DFT results

ωB97X-D3(BJ) run on gaseous MnCp(CO)(CNMe), name: carbonyl(cyclopentadienyl)(methyl isocyanide)manganese (remark: a ground state's spin is unsure) finished: q_Hirshfeld(Mn) = 0.06 e, Hirshfeld charge of the cyclopentadienyl ligand = -0.08 e, Hirshfeld partial charge on the carbonyl (CO) ligand = -0.15 e, Hirshfeld charge on the methyl isocyanide ligand = 0.16 e, Hirshfeld spin population on the Mn atom = 1.92, Hirshfeld ρ_spin(Cp) = 0.06
ωB97X-D3(BJ) run on gaseous MnCp(CO)(NCMe)⁺, sextet, cation of: (acetonitrile)(carbonyl)(cyclopentadienyl)manganese (remark: a ground state's spin is unsure) finished: q_Hirshfeld(Mn) = 0.45 e, Hirshfeld charge of the cyclopentadienyl ligand = 0.02 e, Hirshfeld partial charge on the carbonyl (CO) ligand = 0.20 e, Hirshfeld charge on the MeCN ligand = 0.33 e, Hirshfeld spin population on the Mn atom = 4.53, Hirshfeld ρ_spin(Cp) = 0.30